[HISS] a Si dangling bond (backed by three O) with added H near the interface of SiO2 on Si(110) (model 2), 3.5 Å into the amorphous SiO2 from interface 1 (remark: one site in one model; shallow levels aren't counted; a lower structure may be missing): most stable charge state over the full Si bandgap = 0.00 e